formula; space group; system; functional; remark; result
NiAl; Pm-3m; free-standing 1.21 nm thick (110) film, 6 atomic layers, with 8.6 Cl atoms/nm² adsorbed in an ordered layer on the top face; RPBE on rescaled r²SCAN geometries; this method missed its lab check on elements' work functions; average work function of the top and bottom surfaces 4.64 eV
In0.5Ga0.5As(110) with an overlayer of Al2O3; -; mean line of the regular O atoms inside the amorphous Al2O3 in a stack; r²SCAN ΔSCF on HSE06 geometries; "one small model of the interface; the alloy is an ordered stand-in"; O 1s binding energy relative to the In0.5Ga0.5As VBM, calibrated to one measured peak 532.46 eV
H at an interstitial site in amorphous In-Ga-Zn oxide (In:Ga:Zn = 2:1:2 at. ratio); -; sample-averaged, EF = CBM, ½H2 reference; DFT-r2SCAN; "a learned potential made the glass; not checked against measurements"; "formation energy at the most stable site in charge state +1 -1.44 eV; ΔEf(q = -1) at the lowest-energy site, with q = -1 limited to the hydride 0.99 eV"
decomposition of surface-bound MoF4 to surface-bound MoF3 and fluorine adatom on Mo(110); -; -; harmonic transition-state theory on r²SCAN+rVV10//rev-vdW-DF2; the same calculation in rev-vdW-DF2 missed its lab check on barriers; "log10(k1/s⁻¹), forward step, T = 200 °C 7.3; log10(k1/s⁻¹), forward step, T = 300 °C 8.3; log10(k1/s⁻¹), forward step, T = 400 °C 9.0; log10 of the reverse rate coefficient in s⁻¹ per surface site at 300 °C, for unit coverages of the reacting species 7.4"